Computed values

| formula | space group | theory | result |
|---|---|---|---|
| monoclinic CrKGeS3 | P21/m, No. 11 | r2SCAN shifted to the HSE06 gap | calculated onset–gap separation (E_onset − E_gap) 0.29 eV; photon energy at which the direct absorption coefficient reaches 10 μm⁻¹ 2.62 eV; α_direct at λ = 589 nm 8.6 per μm; ideal PCE at 0.5 μm absorber thickness (direct transitions only) 23.4 % |
| orthorhombic YAuAs2 (yttrium gold arsenide) | Cmce, No. 64 | r2SCAN meta-GGA | reflectance at 450 nm 48 %; reflectance at 550 nm 52 %; reflectance at 633 nm 53 %; reflectance at 650 nm 53 % |
| orthorhombic La-Co-Ga compound La7Co2Ga2 | Cmmm, No. 65 | r2SCAN meta-GGA | unscreened plasma frequency 2.69 eV; √⟨v_F²⟩ 3.04 ×10⁵ m/s; resistivity–mean free path product (ρλ) 22.4 ×10⁻¹⁶ Ω m²; lowest Drude plasma frequency 2.42 eV; largest intraband plasma frequency 2.89 eV; resistivity scaling figure of merit ρλ for the best axis 19.9 ×10⁻¹⁶ Ω m² |
| CeFe2Br8 | C2/m | r2SCAN+U+rVV10 | valence-band hole effective mass at an angle of 25° to c 10 m_e; hole effective mass along b 31 m_e; hole effective mass along [101] 44 m_e |